Simulation summary

According to GGA-PBEsol, SnBiAs3S7 in Cm has a density of 4.932 g/cm³, a mean distance to the nearest neighbour of 2.492 Å, a lattice constant a of 13.54 Å, a lattice constant b of 3.723 Å, a lattice constant c of 10.68 Å and a β of the conventional cell of 103.5 °.
At the r²SCAN+D3(BJ) level, ZrTi₂Nb₂N₅ in I4mm shows an energy of formation of -1.67 eV per atom.
At the HSEsol level, Sc2ZrIr9 in P4/mmm shows a density of states within about 0.4 eV of the Fermi level of 0.675 states/eV per atom.
At the r²SCAN+SOC level, Zr₄NiGe in I422 shows a density of states within about 0.4 eV of the Fermi level of 1.049 states/eV per atom.
At the vdW-DF2 level, neutral antisite Rh on the In sublattice in Mg₆RhIn₂ in P31m (cell size N_atoms = 54) shows a density of states within about 0.4 eV of the Fermi level of 0.390 states/eV per atom.
According to r²SCAN+rVV10, La₃FeAu in C2/m (remark: doubtful: it includes the strain energy of another functional's geometry) has an energy of formation of -0.24 eV per atom.
At the HSE level, a (100) film of CaFeNiAs2 (about 8 Å thick, with Bi for the outermost As) shows a density of states within about 0.2 eV of the Fermi level of 0.268 states/eV per atom, a spin polarisation near the Fermi level of 2.68 % and a largest spin moment on one atom of 3.031 μB.
At the r²SCAN+rVV10 level, the (010) surface plane of AgAl₃ in Pmmn (t_film = 4.0 Å) (remark: doubtful) shows a density of states within about 0.2 eV of the Fermi level of 0.502 states/eV per atom.
According to HSE, Ni substituting for Pt in MgPt₂Ga in P4/mmm (1 out of 16) has a substitution energy of 1.12 eV.
At the GGA-PBEsol level, the (010) surface plane of InAl₂P₃ in Cc (t_film = 17.8 Å) shows an ionization potential of 5.54 eV.
At the r²SCAN level, a neutral Se interstitial in Sr₃SeTe₂ in P3̄m1 (cell size N_atoms = 24) shows a largest shift of a host atom of 1.140 Å.
At the MACE-MPA-0 (machine-learned potential) level, a neutral As monovacancy in HfRhAs in Pnma (relative to the pure elements, supercell of 24 atoms) shows a defect formation energy of 2.26 eV.
According to GGA-PBEsol, a neutral O monovacancy (next to 1 Ti) in Pb₃Zr₂TiO₉ in P3m1 (relative to the pure elements, supercell of 30 atoms) has a defect formation energy of 4.79 eV.
According to r²SCAN+D3(BJ)-ATM, Re substituting for Al (site 3 of 3) in Al₄CO₄ (aluminum tetraoxycarbide) in Cmc2₁ (1 out of 16) has a net spin moment of the cell of 2 μB.
According to LAK, Zn substituting for Al (site 1 of 3) in AgAl in P3m1 (16.7% Zn doping) has a density of states within about 0.4 eV of the Fermi level of 0.307 states/eV per atom.
According to BEEF-vdW, the (001) surface of V2MoAu in P4/nmm (12.3 Å film) has a density of states within about 0.2 eV of the Fermi level of 0.962 states/eV per atom.
At the GGA-PBEsol level, FeBi₂ in I4/mcm shows a lowest optical phonon at the zone centre (negative if imaginary) of -35.13 cm⁻¹.
At the r²SCAN+rVV10 level, Cu substituting for Ta (site 1 of 2) in 6R-tantalum disulfide (1 out of 8) shows a density of states within about 0.4 eV of the Fermi level of 0.481 states/eV per atom.
According to HSE, ordered CaZn₂In₁.₅Ga₀.₅ in P4̄m2 has a density of states within about 0.4 eV of the Fermi level of 0.305 states/eV per atom.
At the HSEsol level, the (010) surface of BeCd2SeTe2 in Imm2 (8.5 Å film) shows a theoretical smallest direct gap of 1.964 eV.
According to HISS, the (11-20) surface of ZnSe in R3m (8.0 Å film) has an electron affinity of 3.32 eV. Measurements on ZnSe (F-43m) find an electron affinity of 4.09 eV (300 K).
According to r²SCAN+rVV10, the (010) surface of NiPS in P21/c (10.9 Å film) has a surface energy of 0.72 J/m².
At the PBEsol+DMFT level, neutral antisite Mn on the Rh sublattice in Mn₂IrRhCo₂Al₂ in P4̄m2 (cell size N_atoms = 32) shows a largest lasting moment of a d shell in the paramagnet of 3.503 μB and a largest instantaneous moment of a d shell of 3.679 μB.
At the r²SCAN level, the (110) surface of Mn4FeNi5 in C2/m (7.7 Å film) shows a density of states within about 0.2 eV of the Fermi level of 0.352 states/eV per atom, a spin polarisation near the Fermi level of -20.51 % and a largest spin moment on one atom of 4.089 μB.